Simulation summary

Within hybrid DFT (HSE06), Ag$_{3}$Cu$_{3}$Pa$_{4}$Ta$_{2}$N$_{12}$ (P-62m) is found to have a formation energy of -0.90 eV per atom.